LAK on r²SCAN geometries gives an O atom (neighbours Zn at 1.98 Å (which has 4 O), In at 2.09 Å (4 O), In at 2.10 Å (5 O); 3.52 Å from the defect) at an O vacancy holding one H (charge 0; as H on metal; the missing O was bonded to 1 In, 1 Ga and 1 Zn; nearest metals Zn at 1.9 Å, In at 2.3 Å, Ga at 3.2 Å, In at 3.7 Å and In at 3.8 Å) in low-density a-InGaZnO4 (ρ = 5.24 g/cm³) (remark: not checked against measurements; a learned potential made the glass; it may ionize in a larger cell; this form is never the stable one in HSE06) an A_iso(¹⁷O) of -91.0 MHz, a ¹⁷O hyperfine principal value (smallest in magnitude) of -88.0 MHz, a ¹⁷O hyperfine principal value (intermediate in magnitude) of -89.0 MHz and a largest-magnitude principal value of the ¹⁷O hyperfine tensor of -96.0 MHz.